Within HSE06-D3(BJ)//r2SCAN+rVV10, the reaction Sr(NMe2)* + F* + Ga(NMe2)3(g) → Sr(NMe2)2* + GaF(NMe2)2(g) at a top Sr atom (originally bonded to 7 F) on SrF2 (111) (1.29 nm² surface cell) (remark: not checked against measurements) is found to have a reaction energy of ligand uptake of 1.39 eV.
An indium–carbon defect pair (In_Si–C_Si) in diamond cubic Si (charge 0, spin 1/2, about Cs symmetry, nucleus: Si with 4 Si at 2.34 to 2.36 Å, 3.77 Å from the atom with the most spin, mean of 2 alike) was studied in r2SCAN on HSE06 geometries (remark: the cell is far too small for this state; the isotropic part lacks core polarization), where its ²⁹Si Fermi contact term equals -4.02 MHz and its anisotropic ²⁹Si hyperfine constant b (A∥ = a + 2b) equals -2.12 MHz.
An H atom (neighbours Zn at 1.67 Å (which has 2 O), Zn at 1.88 Å (3 O), Zn at 2.04 Å (4 O); nearest O at 2.52 and 2.64 Å) at an O vacancy holding two H (charge 0; as two H on metals; the missing O was bonded to 1 Ga and 3 Zn; nearest metals Zn at 1.6 Å, Ga at 2.0 Å, Zn at 2.2 Å, Zn at 2.3 Å and Ga at 3.3 Å) in amorphous GaZnO_x (Ga/Zn = 1/5) was studied in LAK on r2SCAN geometries (remark: such values missed their lab check, which had only other elements; a learned potential made the glass), where its ²H quadrupolar coupling constant (C_Q) equals 0.040 MHz and its electric field gradient asymmetry parameter equals 0.64.
Within ωB97M-V/SMD//B3LYP-D4 with no outer waters and a literature proton hydration energy, the aqueous equilibrium [As(C6H4O2)(OH)4]⁻ ⇌ [AsO3(C6H5O2)]²⁻ + H2O + H⁺ (ligand, in any protonation state: catecholate) (remark: this method missed its lab check; the method's mean absolute error on like measurements is 4.1 log units) is found to have an acid dissociation constant (pKa) at 25 °C of 11.7 and a ΔrG⦵(25 °C) of 66.6 kJ mol⁻¹.
A C atom (in C2H6N; bonded to 3 H and N; one of 2 alike) of the adsorbed product of the step Ta(NMe2)5 → Ta(NMe2)4* + NMe2* on bare Cu(111) (coverage 1.14 per nm²) was studied in r2SCAN ΔSCF on r2SCAN+rVV10 geometries (remark: not checked against measurements; the product may have lower forms), where its initial-state part of the C 1s shift (relative to C bonded to 3 H and N in gaseous Ta(NMe2)5, after adding the adsorbate-free surface's work function) equals 1.69 eV.
Within ωB97M-V/C-PCM//B3LYP-D4, solution-phase oxidation of the Si-Si linkage of Si(OH)3-Si(GeH3)3 (a molecular cluster representing SiGe) by CH3C(O)OOH in water (3 extra explicit H2O, [etchant] = 1 M, multistep oxidation pathway) (remark: this method missed its lab check; in ωB97M-V/SMD it lies below a neighboring minimum, so is no barrier from that side) is found to have a relative free energy of the second transition structure (H transfer) at 25 °C, with the sum of the isolated reactants set to zero of 62.9 kJ mol⁻¹.
The ligand transfer F* + SnCl4 → Cl* + SnFCl3, which hands Cl to a top Sc atom (originally bonded to 5 F) on ScF3(100), fivefold site (1.62 nm² surface cell) was studied in HSE06-D3(BJ)//r2SCAN+rVV10 (remark: not checked against measurements), where its initial-state adsorption energy E_ads (negative values indicate binding) equals -1.36 eV and its ΔE_rxn (separated reactants → separated products) equals 0.47 eV.
Al solute in IrSi in Pnma, no. 62 (chemical potentials bounded by the elemental phases or spontaneous vacancy formation, competing compounds not considered) was studied in optB86b-vdW on r2SCAN geometries (remark: not checked against measurements), where its equilibrium interstitial diffusion activation energy Q in the Ir-rich limit, measured from its lowest-energy site equals 2.82 eV and its equilibrium interstitial diffusion activation energy Q in the Si-rich limit, measured from its lowest-energy site equals 2.73 eV.
An In atom (bonded to 5 O; to 6 O without the defect; 2.31 Å from the defect) at an O vacancy (charge 0; the missing O was bonded to 3 In and 2 Zn; nearest metals In at 1.5 Å, In at 2.3 Å, In at 2.4 Å, Zn at 2.4 Å and Zn at 2.5 Å) in amorphous In-Ga-Zn oxide (In:Ga:Zn = 4:1:1) was studied in DFT (r2SCAN) (remark: such values missed their lab check, which had only other elements; a learned potential made the glass; the sign means little, as η is near 1), where its C_Q (e²qQ/h) of ¹¹⁵In equals -156 MHz and its electric field gradient asymmetry parameter equals 0.91.
Within harmonic transition-state theory on RPBE//rev-vdW-DF2, detachment of the C(CHCH3)CHCHCHCH ring from Ni(cyclo[C(CHCH3)CHCHCHCH])* on Ni(111), with both the ring and Ni remaining adsorbed (remark: an adsorbate's ring lies on the surface, and has nearly left its metal) is found to have a log10 kf(200 °C) in s⁻¹ of 8.2, a log10 kf(300 °C) in s⁻¹ of 8.9 and a log10 kf(400 °C) in s⁻¹ of 9.4.
the reaction Ru(chd)(CO)3* → Ru(chd)(CO)2* + CO* on Ru(10-15) (chd: 1,3-cyclohexadiene) was studied in optB88-vdW//rev-vdW-DF2 (remark: this method puts whole depositions too far uphill), where its surface reaction energy ΔE, each adsorbate in its own cell equals -1.28 eV.
Within hybrid DFT (HSE06), a vacancy–aluminum defect pair (Vac_O–Al_Si) in HfSiO4 in I41/amd, no. 141 (charge-state-specific ground-state geometry) (remark: not checked against measurements) is found to have a trap level Et − Ev (+/0) of 3.96 eV, a linear pressure coefficient of ε(+1/0) − E_VBM of -11 meV/GPa and a pressure coefficient of the depth of the (+1/0) charge transition level below the conduction band edge of 36 meV/GPa.
An Al atom (in C2H6Al; bonded to 2 C, and to O of the surface) of reacted AlMe3 (split into C2H7AlO (with OH from the slab, with no bond to the surface) and CH3 (on Si)) on Si0.5Ge0.5(100), with OH on each dimer's Si and H on its Ge, on alternate sides of the row (coverage 0.82 per nm²) was studied in r2SCAN ΔSCF on r2SCAN+rVV10 geometries (remark: not checked against measurements; one random arrangement of the alloy; other products may be lower), where its Al 2p3/2 binding energy shift relative to Al bonded to 3 C in gas-phase trimethylaluminum equals -1.52 eV, its ΔEIS(Al 2p3/2) relative to Al bonded to 3 C in gaseous AlMe3 equals 0.16 eV and its ΔEFS, final-state Al 2p3/2 shift relative to Al with 3 C neighbours in free trimethylaluminium equals -1.68 eV.
Within DD-PBE0 on HSE06 geometries, an oxygen–hafnium defect pair (O_N–Hf_Si) in β-Si3N4 in P63/m, no. 176 (charge 0, spin 1/2, on the N site with 3 Si at a mean 1.73 Å, about Cs symmetry, nucleus: Hf with 4 N at 1.99 to 2.61 Å and 1 O at 2.08 Å, part of the defect and with the most spin) (remark: hardly checked against measurements for such a metal; this charge is never the stable one; the orbital term is left out, and may be large; the isotropic part lacks core polarization) is found to have an isotropic component of the ¹⁷⁷Hf hyperfine tensor of -1.85 MHz and a ¹⁷⁷Hf anisotropic hyperfine parameter b (A∥ = a + 2b) of 13.0 MHz.
Within rev-vdW-DF2, an ordered monolayer of the thiol C6H6S (R-SH → RS* + H*, R = phenyl, H* on a surface anion) on pristine RuO2(110) (remark: this kind of calculation missed its lab check; r2SCAN+rVV10's magnetism here may be an artefact; at one density or more, without spin, though the layer may be magnetic) is found to have a grafting density giving the lowest per-molecule energy (of 2.55, 3.4 and 5.1) of 2.55 molecules/nm².
Within DFT-PBEsol, the [-12-10] step (for a miscut toward (0001)) on the (10-11) surface of Co in P63/mmc, no. 194 (one-layer step derived from non-reconstructed vicinal (30-34), 14.5 Å terraces capped by a narrowly spaced plane pair, energetically preferred edge termination at the PBEsol level, its lowest-coordination site being Co with 7 nearest neighbors, mean value for Co atoms having 9 neighbors inside a 2.92 Å radius) is found to have an outward displacement from the bulk position normal to the vicinal surface of -0.01 angstrom, an average bond length change relative to bulk of -0.5 %, a mean energy of the filled d states (EF set to zero) of -2.00 eV and a magnetic moment on the atom of 1.69 μ_B.